Simulation summary

* Ca2WO5 [Pnma]: r2SCAN shifted to the HSE06 gap photon energy at which the direct absorption coefficient reaches 1 μm⁻¹ 4.23 eV, calculated absorption onset energy minus bandgap 0.07 eV, photon energy at which the direct absorption coefficient reaches 10 μm⁻¹ 4.78 eV, absorption coefficient at 589 nm from direct transitions 0.00 per μm, ideal solar cell efficiency η (thickness L = 0.5 μm, direct absorption) 0.0 %
* K2SrUCl8 [P2/m]: r2SCAN+U shifted to the HSE06 gap photon energy at which the direct absorption coefficient reaches 1 μm⁻¹ 3.98 eV, calculated absorption onset energy minus bandgap 0.80 eV, photon energy at which the direct absorption coefficient reaches 10 μm⁻¹ 5.16 eV, absorption coefficient at 589 nm from direct transitions 0.00 per μm, ideal solar cell efficiency η (thickness L = 0.5 μm, direct absorption) 0.3 %
* C15H16O2S2 [P-1]: r2SCAN+rVV10 shifted to the HSE06 gap photon energy at which the direct absorption coefficient reaches 1 μm⁻¹ 4.19 eV, calculated absorption onset energy minus bandgap 0.06 eV, photon energy at which the direct absorption coefficient reaches 10 μm⁻¹ 4.24 eV, absorption coefficient at 589 nm from direct transitions 0.00 per μm, ideal solar cell efficiency η (thickness L = 0.5 μm, direct absorption) 0.0 %
* Cu3(PO4)F3 [R3]: r2SCAN shifted to the HSE06 gap photon energy at which the direct absorption coefficient reaches 1 μm⁻¹ 4.03 eV, calculated absorption onset energy minus bandgap 0.00 eV, photon energy at which the direct absorption coefficient reaches 10 μm⁻¹ 4.08 eV, absorption coefficient at 589 nm from direct transitions 0.00 per μm, ideal solar cell efficiency η (thickness L = 0.5 μm, direct absorption) 0.0 %
* C10H10AgBF4N4S [P2_12_12]: r2SCAN+rVV10 shifted to the HSE06 gap photon energy at which the direct absorption coefficient reaches 1 μm⁻¹ 4.02 eV, calculated absorption onset energy minus bandgap 0.04 eV, photon energy at which the direct absorption coefficient reaches 10 μm⁻¹ 4.25 eV, absorption coefficient at 589 nm from direct transitions 0.00 per μm, ideal solar cell efficiency η (thickness L = 0.5 μm, direct absorption) 0.0 %
* Na3P3O6N3H3·H2O [C2]: r2SCAN shifted to the HSE06 gap photon energy at which the direct absorption coefficient reaches 1 μm⁻¹ 7.84 eV, calculated absorption onset energy minus bandgap 1.27 eV, photon energy at which the direct absorption coefficient reaches 10 μm⁻¹ 8.50 eV, absorption coefficient at 589 nm from direct transitions 0.00 per μm, ideal solar cell efficiency η (thickness L = 0.5 μm, direct absorption) 0.0 %
* Ba3MgPu2O9 [P-3m1]: r2SCAN shifted to the HSE06 gap photon energy at which the direct absorption coefficient reaches 1 μm⁻¹ 2.93 eV, calculated absorption onset energy minus bandgap 0.02 eV, photon energy at which the direct absorption coefficient reaches 10 μm⁻¹ 3.82 eV, absorption coefficient at 589 nm from direct transitions 0.00 per μm, ideal solar cell efficiency η (thickness L = 0.5 μm, direct absorption) 4.2 %
* LiVP2O7 [P21]: r2SCAN+U shifted to the HSE06 gap photon energy at which the direct absorption coefficient reaches 1 μm⁻¹ 3.37 eV, calculated absorption onset energy minus bandgap 0.06 eV, photon energy at which the direct absorption coefficient reaches 10 μm⁻¹ 5.25 eV, absorption coefficient at 589 nm from direct transitions 0.00 per μm, ideal solar cell efficiency η (thickness L = 0.5 μm, direct absorption) 1.4 %
* BaZn2Hf2O7 [I4/mmm]: r2SCAN shifted to the HSE06 gap photon energy at which the direct absorption coefficient reaches 1 μm⁻¹ 5.23 eV, calculated absorption onset energy minus bandgap 0.60 eV, photon energy at which the direct absorption coefficient reaches 10 μm⁻¹ 5.97 eV, absorption coefficient at 589 nm from direct transitions 0.00 per μm, ideal solar cell efficiency η (thickness L = 0.5 μm, direct absorption) 0.0 %
* ordered Rb1.5Li0.5ZnF4 [P-3m1]: r2SCAN shifted to the HSE06 gap photon energy at which the direct absorption coefficient reaches 1 μm⁻¹ 7.27 eV, calculated absorption onset energy minus bandgap 0.03 eV, photon energy at which the direct absorption coefficient reaches 10 μm⁻¹ 8.47 eV, absorption coefficient at 589 nm from direct transitions 0.00 per μm, ideal solar cell efficiency η (thickness L = 0.5 μm, direct absorption) 0.0 %
* MgZn2O3 [Immm]: r2SCAN shifted to the HSE06 gap photon energy at which the direct absorption coefficient reaches 1 μm⁻¹ 4.82 eV, calculated absorption onset energy minus bandgap 1.27 eV, photon energy at which the direct absorption coefficient reaches 10 μm⁻¹ 5.15 eV, absorption coefficient at 589 nm from direct transitions 0.00 per μm, ideal solar cell efficiency η (thickness L = 0.5 μm, direct absorption) 0.0 %
* Sr3ZnPdO6 [R-3c]: r2SCAN shifted to the HSE06 gap photon energy at which the direct absorption coefficient reaches 1 μm⁻¹ 3.96 eV, calculated absorption onset energy minus bandgap 0.13 eV, photon energy at which the direct absorption coefficient reaches 10 μm⁻¹ 4.42 eV, absorption coefficient at 589 nm from direct transitions 0.00 per μm, ideal solar cell efficiency η (thickness L = 0.5 μm, direct absorption) 0.0 %
* CsKBeH4 [Cmcm]: r2SCAN shifted to the HSE06 gap photon energy at which the direct absorption coefficient reaches 1 μm⁻¹ 5.04 eV, calculated absorption onset energy minus bandgap 0.09 eV, photon energy at which the direct absorption coefficient reaches 10 μm⁻¹ 5.44 eV, absorption coefficient at 589 nm from direct transitions 0.00 per μm, ideal solar cell efficiency η (thickness L = 0.5 μm, direct absorption) 0.0 %
* CsRb2GaO3 [C2/m]: r2SCAN shifted to the HSE06 gap photon energy at which the direct absorption coefficient reaches 1 μm⁻¹ 4.44 eV, calculated absorption onset energy minus bandgap 0.32 eV, photon energy at which the direct absorption coefficient reaches 10 μm⁻¹ 5.27 eV, absorption coefficient at 589 nm from direct transitions 0.00 per μm, ideal solar cell efficiency η (thickness L = 0.5 μm, direct absorption) 0.0 %
* K3PmDy2S6 [C2/m]: r2SCAN+rVV10 shifted to the HSE06 gap (remark: 4f levels left out) photon energy at which the direct absorption coefficient reaches 1 μm⁻¹ 3.80 eV, calculated absorption onset energy minus bandgap 0.62 eV, photon energy at which the direct absorption coefficient reaches 10 μm⁻¹ 3.91 eV, absorption coefficient at 589 nm from direct transitions 0.00 per μm, ideal solar cell efficiency η (thickness L = 0.5 μm, direct absorption) 0.3 %
* Ba2ErBiO6 [C2/m]: r2SCAN shifted to the HSE06 gap (remark: 4f levels left out) photon energy at which the direct absorption coefficient reaches 1 μm⁻¹ 4.04 eV, calculated absorption onset energy minus bandgap 0.37 eV, photon energy at which the direct absorption coefficient reaches 10 μm⁻¹ 4.41 eV, absorption coefficient at 589 nm from direct transitions 0.00 per μm, ideal solar cell efficiency η (thickness L = 0.5 μm, direct absorption) 0.1 %